Relaxed structures from a DFT study of Be on Ga's site at the As core of the Frank partial of vacancy type in GaAs (F-43m)

They can include metastable forms and reference structures, such as a clean host or a free molecule. Learned potentials proposed many of the starting structures, and made any amorphous part.

The defect in the dipole's cell (As308BeGa307, charge +1), relaxed in r2SCAN:
616
Lattice="21.3215 -21.2769 -1.8854 20.0624 21.2769 1.9412 0 0 16.0337" pbc="T T T"
Ga 10.268 -3.627 -0.055
Ga 26.286 -11.042 0.038
As 26.292 -8.586 0.037
Ga 21.701 -7.753 0.046
Ga 28.544 -7.63 0.022
As 33.067 -7.462 0.038
Ga 14.811 -7.382 0.045
Ga 7.862 -6.64 0.04
As 21.71 -5.307 0.042
As 28.518 -5.219 0.03
As 14.845 -4.942 0.034
Ga 24.013 -4.545 0.037
Ga 17.197 -4.335 0.044
As 7.907 -4.17 0.028
Ga 30.559 -3.89 0.042
Ga 3.346 -2.953 0.031
As 24.107 -2.11 0.034
Ga 29.55 -1.704 0.04
Ga 26.374 -1.229 0.022
As 3.488 -0.47 0.043
As 19.101 -18.341 0.093
Ga 21.487 -17.577 0.099
As 21.579 -15.115 0.076
Ga 23.936 -14.337 0.068
Ga 16.943 -14.096 0.075
As 23.967 -11.874 0.053
As 16.998 -11.628 0.063
Ga 19.345 -10.946 0.06
Ga 12.43 -10.399 0.071
As 19.377 -8.494 0.051
As 12.444 -7.94 0.078
Ga 35.271 -6.267 0.057
As 35.278 -3.74 0.053
Ga 37.636 -2.853 0.059
As 17.261 -1.915 0.061
Ga 19.578 -1.171 0.052
As 37.708 -0.356 0.051
As 12.817 1.694 0.398
Ga 9.445 7.584 1.781
As 7.344 6.188 1.949
As 14.094 7.657 1.935
As 9.519 10.036 1.879
Ga 11.678 11.328 1.92
Ga 29.697 -10.66 2.045
As 22.84 -8.586 2.049
As 29.769 -8.189 2.048
Ga 25.151 -7.77 2.042
As 25.153 -5.319 2.039
As 11.32 -4.459 2.048
Ga 20.612 -4.452 2.048
Ga 27.414 -4.395 2.03
As 31.893 -4.289 2.046
Ga 13.717 -4.055 2.016
As 4.501 -3.829 2.032
Ga 6.887 -3.153 2.028
As 27.733 -1.963 2.033
As 13.683 -1.627 1.986
Ga 23.003 -1.248 2.043
Ga 16.092 -1.078 2.038
As 7.163 -0.639 2.012
As 34.066 -0.31 2.043
Ga 4.798 0.323 2.021
Ga 31.877 0.991 2.031
As 23 1.18 2.047
Ga 25.309 1.954 2.035
As 4.946 2.823 2.016
As 32.157 3.476 2.023
Ga 7.345 3.608 1.997
Ga 34.541 4.032 2.025
As 25.309 4.361 2.029
Ga 27.653 4.93 2.024
Ga 20.861 5.312 2.039
As 34.65 6.521 2.011
As 27.728 7.364 2.008
As 20.857 7.749 2.002
Ga 30.106 7.868 2.009
Ga 23.171 8.486 2.003
Ga 16.34 8.587 1.975
As 30.125 10.327 1.998
As 23.191 10.929 1.987
As 16.306 11.026 1.96
Ga 25.53 11.609 1.991
Ga 18.613 11.868 1.972
As 25.56 14.056 1.978
As 18.635 14.322 1.961
Ga 20.974 15.106 1.97
As 21.039 17.565 1.961
As 22.674 -18.406 2.11
Ga 17.935 -17.489 2.097
As 25.117 -15.146 2.079
As 18.059 -15.008 2.08
Ga 20.42 -14.276 2.08
Ga 27.46 -14.292 2.051
As 20.477 -11.812 2.064
As 27.472 -11.794 2.053
As 13.546 -11.329 2.065
Ga 22.813 -11.045 2.058
Ga 15.896 -10.708 2.066
As 15.919 -8.252 2.06
As 8.961 -7.555 2.051
Ga 18.269 -7.619 2.055
Ga 11.31 -6.951 2.051
Ga 31.896 -6.802 2.052
As 18.295 -5.18 2.055
Ga 34.055 -2.942 2.052
As 20.693 -2.015 2.051
Ga 38.946 0.455 2.054
As 16.287 1.309 2.086
Ga 18.556 2.104 2.06
As 18.577 4.53 2.065
Ga 13.965 5.271 2.174
As 11.508 4.838 2.473
As 12.661 1.683 3.195
As 10.834 6.932 3.663
Ga 12.9 8.292 3.916
As 12.89 10.717 3.934
As 26.283 -8.586 4.05
As 12.446 -7.923 4.031
Ga 28.518 -7.597 4.037
As 28.505 -5.197 4.04
As 14.823 -4.882 4.048
Ga 24.016 -4.547 4.045
Ga 30.559 -3.89 4.046
Ga 3.347 -2.956 4.029
As 24.109 -2.113 4.048
As 17.236 -1.892 4.042
Ga 29.551 -1.704 4.023
Ga 19.558 -1.161 4.04
Ga 26.376 -1.233 4.046
Ga 12.66 -0.636 4.02
As 3.493 -0.473 4.002
Ga 1.154 0.398 4
As 30.538 0.496 4.04
Ga 35.358 0.513 4.039
As 26.407 1.148 4.048
Ga 15.003 2.151 3.96
As 8.495 2.631 4.046
As 35.616 3.047 4.034
Ga 3.742 3.655 4.007
As 28.74 4.119 4.047
Ga 31.127 4.481 4.04
As 31.212 6.941 4.018
Ga 33.575 7.485 4.018
As 24.278 7.627 4.008
As 17.445 7.788 3.998
Ga 26.618 8.282 3.992
Ga 19.743 8.593 4.006
As 26.646 10.717 3.989
As 19.751 11.039 3.982
Ga 29.019 11.258 3.999
Ga 15.13 11.774 3.962
Ga 22.078 11.802 3.988
As 15.147 14.249 3.95
As 22.119 14.257 3.976
Ga 24.472 14.975 3.984
Ga 17.464 15.13 3.962
As 17.499 17.598 3.952
Ga 19.867 18.401 3.961
As 19.964 20.878 3.952
As 19.106 -18.343 4.106
Ga 21.492 -17.582 4.115
As 21.579 -15.119 4.088
Ga 23.934 -14.342 4.083
Ga 16.942 -14.102 4.081
As 23.959 -11.878 4.066
As 16.998 -11.634 4.067
Ga 26.274 -11.045 4.056
Ga 19.345 -10.948 4.067
Ga 12.437 -10.382 4.053
As 19.379 -8.496 4.058
Ga 21.703 -7.755 4.054
As 33.077 -7.486 4.055
Ga 14.803 -7.335 4.057
Ga 7.86 -6.623 4.055
Ga 35.274 -6.271 4.067
As 21.713 -5.309 4.05
Ga 17.185 -4.313 4.054
As 7.9 -4.145 4.056
As 35.28 -3.743 4.055
Ga 37.636 -2.852 4.068
As 37.707 -0.355 4.057
Ga 8.219 0.124 4.139
As 19.57 1.269 4.092
Ga 21.873 2.023 4.051
As 15.186 4.528 4.102
As 21.928 4.457 4.054
Ga 24.235 5.197 4.052
Ga 17.453 5.362 4.052
Ga 10.265 -3.61 4.152
Ga 10.914 3.233 4.178
As 10.34 -1.175 4.774
Ga 28.621 1.828 4.801
Ga 9.604 7.255 5.849
As 7.356 6.142 5.924
As 13.988 7.52 5.949
As 9.619 9.823 5.867
Ga 11.689 11.29 5.947
As 27.489 -11.813 6.048
Ga 29.723 -10.692 5.973
As 15.917 -8.263 6.048
As 29.777 -8.211 6.013
Ga 31.894 -6.8 6.05
As 25.154 -5.315 6.049
Ga 27.415 -4.389 6.046
Ga 13.721 -3.947 6.048
As 4.461 -3.848 6.041
As 27.752 -1.96 6.044
As 13.814 -1.475 6.049
Ga 22.975 -1.259 6.047
Ga 4.649 0.339 6.036
Ga 31.937 0.87 6.041
As 22.952 1.168 6.048
Ga 25.232 1.914 6.04
As 4.946 2.82 6.016
As 32.155 3.412 6.032
Ga 7.362 3.609 6.039
Ga 34.527 4.022 6.036
As 25.35 4.343 6.037
Ga 27.679 5.065 6.03
As 34.648 6.513 6.025
As 27.714 7.463 6.016
As 20.859 7.739 6.008
Ga 30.11 7.889 6.016
Ga 16.247 8.515 5.991
Ga 23.173 8.486 6.01
As 30.134 10.345 6.006
As 23.191 10.927 5.994
As 16.281 10.977 5.97
Ga 25.536 11.593 5.998
Ga 18.591 11.843 5.982
As 25.564 14.047 5.99
As 18.625 14.305 5.969
Ga 20.967 15.097 5.976
As 21.038 17.559 5.965
As 22.693 -18.406 6.125
Ga 17.933 -17.489 6.104
As 25.137 -15.149 6.086
As 18.057 -15.008 6.088
Ga 20.416 -14.275 6.088
Ga 27.495 -14.318 6.067
As 20.474 -11.811 6.073
As 13.535 -11.307 6.07
Ga 22.809 -11.043 6.068
Ga 15.893 -10.714 6.065
As 22.839 -8.585 6.059
Ga 25.149 -7.766 6.052
As 8.972 -7.562 6.056
Ga 18.264 -7.621 6.058
Ga 11.355 -7.076 6.061
As 18.287 -5.185 6.053
As 11.402 -4.642 6.055
Ga 20.603 -4.456 6.051
As 31.892 -4.285 6.052
Ga 6.824 -3.163 6.059
Ga 34.071 -2.959 6.06
As 20.659 -2.022 6.05
Ga 16.182 -1.009 6.056
As 6.907 -0.635 6.078
As 34.127 -0.342 6.052
Ga 38.955 0.452 6.063
As 16.016 1.393 6.09
Ga 18.369 2.123 6.062
As 18.501 4.546 6.085
Ga 13.899 5.074 6.082
Ga 20.809 5.298 6.053
As 12.122 3.383 6.257
As 10.361 -1.17 7.307
Ga 28.623 1.83 7.273
As 10.784 6.707 7.901
Ga 28.541 -7.628 8.029
Ga 14.806 -7.367 8.044
As 28.516 -5.218 8.04
As 14.834 -4.924 8.02
As 7.909 -4.161 8.043
Ga 10.27 -3.607 7.959
Ga 3.347 -2.956 8.049
As 24.108 -2.111 8.045
Ga 26.373 -1.229 8.035
Ga 8.306 0.188 7.965
Ga 1.153 0.399 8.041
As 30.537 0.496 8.04
As 26.41 1.152 8.031
As 19.561 1.265 8.029
Ga 21.866 2.021 8.046
As 35.616 3.044 8.04
Ga 3.773 3.653 8.025
As 28.741 4.124 8.015
As 21.922 4.454 8.049
Ga 31.129 4.483 8.02
Ga 24.23 5.194 8.021
As 31.212 6.943 8.018
Ga 33.572 7.5 8.021
As 24.272 7.624 8.019
As 17.44 7.783 7.996
Ga 12.839 8.168 7.967
Ga 26.613 8.278 8.036
Ga 19.739 8.585 8.001
As 12.882 10.636 7.953
As 26.64 10.712 8.014
As 19.747 11.031 7.988
Ga 29.012 11.256 8.008
Ga 15.111 11.747 7.97
Ga 22.072 11.793 7.995
As 15.141 14.234 7.96
As 22.108 14.247 7.984
Ga 24.456 14.96 7.988
Ga 17.461 15.124 7.97
As 17.501 17.596 7.96
Ga 19.874 18.402 7.968
As 19.989 20.88 7.961
As 19.104 -18.342 8.11
Ga 21.49 -17.579 8.117
As 21.58 -15.116 8.091
Ga 23.937 -14.338 8.085
Ga 16.942 -14.096 8.088
As 23.966 -11.875 8.068
As 16.997 -11.628 8.073
Ga 26.285 -11.045 8.052
Ga 19.343 -10.946 8.074
Ga 12.429 -10.395 8.085
As 26.29 -8.588 8.051
As 19.377 -8.495 8.063
As 12.442 -7.936 8.089
Ga 21.7 -7.754 8.06
As 33.074 -7.479 8.059
Ga 7.863 -6.633 8.056
Ga 35.273 -6.273 8.077
As 21.71 -5.308 8.054
Ga 24.012 -4.545 8.051
Ga 17.186 -4.319 8.054
Ga 30.558 -3.891 8.054
As 35.28 -3.744 8.072
Ga 37.636 -2.855 8.076
As 17.237 -1.898 8.065
Ga 29.551 -1.705 8.055
Ga 19.557 -1.166 8.063
Ga 12.661 -0.551 8.058
As 3.489 -0.471 8.065
As 37.708 -0.358 8.069
Ga 35.358 0.511 8.064
As 8.572 2.778 8.071
Ga 17.363 5.357 8.092
Ga 14.933 2.146 8.211
Ga 10.787 4.105 8.227
As 15.068 4.543 8.162
As 12.571 1.78 8.946
Ga 9.505 7.505 9.813
As 9.55 9.976 9.896
Ga 11.691 11.304 9.946
Ga 29.693 -10.654 10.032
As 29.767 -8.186 10.047
Ga 27.412 -4.392 10.04
Ga 13.722 -4.106 10.032
As 27.732 -1.961 10.044
As 13.701 -1.701 10.011
As 7.161 -0.657 10.046
Ga 4.804 0.318 10.044
Ga 31.877 0.992 10.048
As 23.002 1.179 10.044
Ga 25.311 1.953 10.043
As 4.989 2.817 10.048
As 32.157 3.476 10.039
Ga 34.541 4.032 10.04
As 25.308 4.361 10.041
Ga 27.653 4.93 10.038
Ga 20.82 5.307 10.049
As 7.367 6.172 9.975
As 34.65 6.521 10.027
As 27.728 7.365 10.023
As 14.092 7.645 9.983
As 20.844 7.745 10.018
Ga 30.106 7.869 10.024
Ga 23.161 8.482 10.019
Ga 16.337 8.579 10.003
As 30.124 10.329 10.013
As 23.187 10.925 10.003
As 16.306 11.019 9.982
Ga 25.527 11.608 10.007
Ga 18.611 11.864 9.99
As 25.561 14.057 9.995
As 18.634 14.319 9.978
Ga 20.974 15.104 9.986
As 21.04 17.563 9.979
As 22.682 -18.406 10.124
Ga 17.933 -17.488 10.111
As 25.117 -15.149 10.091
As 18.058 -15.007 10.094
Ga 20.419 -14.275 10.094
Ga 27.46 -14.297 10.071
As 20.475 -11.811 10.079
As 27.472 -11.797 10.062
As 13.545 -11.33 10.079
Ga 22.81 -11.044 10.072
Ga 15.896 -10.71 10.074
As 22.838 -8.585 10.063
As 15.919 -8.256 10.058
Ga 25.149 -7.769 10.054
As 8.956 -7.561 10.067
Ga 18.268 -7.62 10.066
Ga 11.305 -6.96 10.065
Ga 31.894 -6.8 10.061
As 25.152 -5.318 10.053
As 18.296 -5.182 10.056
As 11.317 -4.473 10.06
Ga 20.612 -4.453 10.058
As 31.892 -4.288 10.058
As 4.498 -3.835 10.05
Ga 6.885 -3.169 10.052
Ga 34.055 -2.942 10.068
As 20.695 -2.016 10.052
Ga 23.004 -1.249 10.052
Ga 16.086 -1.076 10.062
As 34.065 -0.31 10.06
Ga 38.946 0.454 10.071
As 16.26 1.315 10.06
Ga 18.531 2.103 10.057
Ga 7.406 3.608 10.079
As 18.522 4.529 10.07
Ga 13.961 5.261 10.225
As 11.559 4.727 10.771
As 12.775 1.489 11.465
As 10.83 6.89 11.757
As 12.446 -7.933 12.046
Ga 28.515 -7.592 12.04
As 28.501 -5.193 12.05
Ga 3.347 -2.959 12.047
As 17.262 -1.91 12.04
Ga 29.549 -1.702 12.036
Ga 19.578 -1.169 12.048
As 3.496 -0.475 12.022
Ga 1.156 0.398 12.017
Ga 21.89 2.022 12.049
Ga 15.092 2.111 12.011
As 35.615 3.048 12.049
Ga 3.753 3.651 12.027
As 31.211 6.94 12.033
Ga 33.575 7.485 12.033
As 24.277 7.625 12.021
As 17.439 7.775 12.025
Ga 12.896 8.26 11.969
Ga 26.616 8.28 12.006
Ga 19.738 8.586 12.027
As 12.892 10.693 11.969
As 26.643 10.714 12.004
As 19.747 11.033 12.001
Ga 29.016 11.254 12.014
Ga 15.128 11.764 11.985
Ga 22.075 11.797 12.005
As 15.146 14.241 11.97
As 22.116 14.253 11.993
Ga 24.469 14.969 12.001
Ga 17.463 15.126 11.98
As 17.499 17.595 11.97
Ga 19.867 18.398 11.978
As 19.964 20.876 11.97
As 19.102 -18.342 12.119
Ga 21.488 -17.581 12.125
As 21.576 -15.118 12.101
Ga 23.931 -14.341 12.095
Ga 16.941 -14.1 12.096
As 23.957 -11.876 12.079
As 16.997 -11.632 12.081
Ga 26.271 -11.041 12.064
Ga 19.344 -10.947 12.082
Ga 12.435 -10.389 12.068
As 26.281 -8.582 12.061
As 19.378 -8.496 12.071
Ga 21.702 -7.755 12.069
As 33.072 -7.476 12.069
Ga 14.813 -7.376 12.069
Ga 7.853 -6.637 12.073
Ga 35.272 -6.269 12.082
As 21.713 -5.308 12.064
As 14.843 -4.938 12.052
Ga 24.017 -4.547 12.06
Ga 17.195 -4.331 12.062
As 7.89 -4.165 12.079
Ga 30.556 -3.887 12.058
As 35.278 -3.742 12.071
Ga 37.635 -2.853 12.084
As 24.11 -2.112 12.061
Ga 26.377 -1.235 12.061
Ga 12.689 -0.833 12.076
As 37.706 -0.356 12.073
As 30.536 0.497 12.057
Ga 35.357 0.514 12.055
As 26.404 1.147 12.061
As 19.595 1.262 12.069
As 8.583 2.602 12.139
As 28.739 4.119 12.061
As 21.924 4.456 12.052
Ga 31.127 4.481 12.055
Ga 24.231 5.196 12.06
Ga 17.436 5.346 12.09
Ga 10.258 -3.654 12.169
Ga 8.232 0.11 12.171
As 15.166 4.493 12.166
Ga 11.077 2.986 12.475
As 10.339 -1.235 12.797
Ga 28.618 1.828 12.817
As 7.338 6.14 13.942
Ga 9.537 7.335 13.87
As 9.589 9.874 13.871
Ga 29.699 -10.655 13.982
As 29.768 -8.184 14.025
As 13.891 -1.619 14.038
As 4.952 2.822 14.034
As 32.154 3.413 14.048
As 25.349 4.342 14.046
Ga 27.678 5.063 14.043
As 34.647 6.513 14.041
As 13.984 7.479 14.006
As 27.713 7.461 14.031
As 20.869 7.74 14.023
Ga 30.108 7.886 14.032
Ga 16.244 8.498 14.02
Ga 23.18 8.486 14.025
As 30.131 10.34 14.021
As 23.191 10.926 14.011
As 16.277 10.964 13.993
Ga 11.677 11.306 13.961
Ga 25.534 11.587 14.015
Ga 18.588 11.837 14.001
As 25.558 14.04 14.007
As 18.622 14.3 13.987
Ga 20.965 15.094 13.993
As 21.037 17.557 13.982
As 22.679 -18.405 14.134
Ga 17.932 -17.486 14.12
As 25.125 -15.147 14.099
As 18.056 -15.005 14.105
Ga 20.417 -14.274 14.103
Ga 27.478 -14.308 14.077
As 20.474 -11.809 14.09
As 27.479 -11.802 14.059
As 13.535 -11.31 14.088
Ga 22.81 -11.042 14.084
Ga 15.895 -10.721 14.087
As 22.839 -8.583 14.076
As 15.919 -8.272 14.075
Ga 25.15 -7.765 14.069
As 8.969 -7.572 14.074
Ga 18.267 -7.627 14.077
Ga 11.353 -7.096 14.08
Ga 31.889 -6.784 14.062
As 25.154 -5.314 14.067
As 18.293 -5.191 14.07
As 11.406 -4.667 14.077
Ga 20.608 -4.46 14.068
Ga 27.416 -4.393 14.064
As 31.888 -4.272 14.066
Ga 13.752 -4.058 14.062
As 4.465 -3.846 14.059
Ga 6.83 -3.161 14.083
Ga 34.069 -2.953 14.075
As 20.669 -2.025 14.067
As 27.752 -1.962 14.063
Ga 22.983 -1.259 14.063
Ga 16.236 -1.058 14.069
As 6.921 -0.63 14.113
As 34.126 -0.338 14.068
Ga 4.659 0.342 14.051
Ga 38.954 0.453 14.078
Ga 31.935 0.871 14.058
As 22.952 1.168 14.061
As 16.161 1.347 14.071
Ga 25.232 1.912 14.055
Ga 18.474 2.114 14.064
Ga 7.381 3.589 14.11
Ga 34.526 4.023 14.052
As 18.538 4.539 14.097
Ga 20.836 5.301 14.063
Ga 13.965 5.02 14.22
As 11.954 3.579 14.812
As 10.332 -1.196 15.32
Ga 28.618 1.83 15.291
Ga 12.67 -0.714 15.934
As 10.7 6.798 15.893
Ga 8.302 0.301 15.986
Ga 3.752 3.653 16.028
As 28.738 4.125 16.032
Ga 31.127 4.482 16.037
Ga 24.242 5.194 16.036
As 31.211 6.942 16.035
Ga 33.571 7.499 16.039
As 24.276 7.624 16.035
As 17.468 7.796 16.015
Ga 12.794 8.179 15.982
Ga 19.762 8.597 16.018
As 12.866 10.643 15.964
As 26.639 10.709 16.031
As 19.755 11.039 16.006
Ga 29.011 11.248 16.025
Ga 15.103 11.746 15.985
Ga 22.08 11.799 16.012
As 15.137 14.233 15.976
As 22.111 14.252 16.001
Ga 24.459 14.962 16.005
Ga 17.458 15.123 15.986
As 17.499 17.595 15.976
Ga 19.872 18.401 15.985
As 19.988 20.879 15.975
Ga 1.152 0.399 16.054
As 30.534 0.497 16.057
Ga 35.358 0.512 16.081
As 26.405 1.152 16.051
As 19.59 1.259 16.065
Ga 21.887 2.019 16.073
As 8.662 2.874 16.106
As 35.615 3.045 16.057
As 21.939 4.453 16.063
Ga 17.464 5.378 16.119
Ga 26.616 8.276 16.053
Ga 15.191 2.139 16.158
As 15.204 4.534 16.225
Be 10.671 4.577 16.356
